DFT results

Task: estimate the PBE0-D3(BJ)//ωB97X-D3(BJ) result for the reaction SbOBr(g) → SbBr(g) + O(g) (remark: not checked against measurements).
Answer: bond dissociation energy at 0 K 4.22 eV

Task: estimate the PBEsol on rescaled r2SCAN geometries result for a suspended (010)-oriented film, 0.18 nm in thickness, of Ni2Si (dinickel silicide) in Pnma (1-atom-thick layer) (remark: this method missed its lab check on elements' work functions).
Answer: work function 5.24 eV

Q: What does PBE0-D3(BJ)//ωB97X-D3(BJ) give for the gas-phase dissociative electron attachment e⁻ + Se(SiMe3)2 → Se(SiMe3)⁻ + SiMe3 (remark: not checked against measurements)?
A: The thermochemical threshold energy at 0 K is 1.13 eV.

Q: What does transition-state theory on HSE06-D3(BJ)//r2SCAN+rVV10 give for the reaction SbH3(g) → SbH2* + H* (dissociative adsorption) at the two atoms of one dimer (bare Si and bare Si) on hydrogen-passivated (2×1) reconstruction of the silicon (001) surface, outside the reaction site (2.36 nm² supercell) (remark: r2SCAN+rVV10 missed its lab check on barriers)?
A: The log10 of the rate constant of crossing the barrier in s⁻¹ (from the adsorbed state, 400 °C) is 9.8, the log10 of the rate constant of crossing the barrier in s⁻¹ (from the adsorbed state, 600 °C) is 10.5, the log10 of the rate constant of crossing the barrier in s⁻¹ (from the adsorbed state, 800 °C) is 11.0 and the log10 of the rate constant of crossing the barrier in s⁻¹ (from the adsorbed state, 1000 °C) is 11.3.

Q: What does rev-vdW-DF2 give for the reaction CH2NH* → CHNH* + H* on Mo(321) (remark: not checked against measurements)?
A: The reaction energy (each species adsorbed separately) is -0.46 eV.

Task: estimate the RPBE//rev-vdW-DF2 result for the SiH adsorbate on the Si termination of TiSi(210) (axis convention b < c < a) (remark: the same calculation in rev-vdW-DF2 missed its lab check).
Answer: formation energy (against SiH4(g) and H2(g)) 0.24 eV

Q: What does DFT (PBEsol) give for wurtzite AlN alloyed with Li and P at 4.17% and 4.17% of the cation sites, respectively (zero pressure, one Al44Li2P2N48 SQS, single-domain state) (remark: the same calculation in r2SCAN+rVV10 missed its lab check)?
A: The piezoelectric constant d33 is 6.5 pm/V, the piezoelectric constant d31 is -2.7 pm/V, the piezoelectric constant d15 is -3.1 pm/V and the piezoelectric constant d33,f of a clamped film (along c) is 4.81 pm/V.

Q: What does HSE06 on r2SCAN geometries give for a Ga atom (neighbours O at 1.90, 1.91 and 1.94 Å; H at 1.88 Å; nearest metal Zn at 2.77 Å; 1.88 Å from the defect) with the most spin in its sphere at an O vacancy holding one H (charge 0; as H on metal; the missing O was bonded to 3 Ga; nearest metals Ga at 1.8 Å, Ga at 1.9 Å, Ga at 2.8 Å, Ga at 2.9 Å and Zn at 3.4 Å) in a-GaZnO (Ga:Zn = 5:1) (remark: a learned potential made the glass; the structure isn't a minimum in HSE06; this form is never the stable one in HSE06)?
A: The net s spin on the atom (in its PAW sphere) is 0.103 electrons, the net p spin on the atom (in its PAW sphere) is 0.085 electrons and the net d spin on the atom (in its PAW sphere) is 0.009 electrons.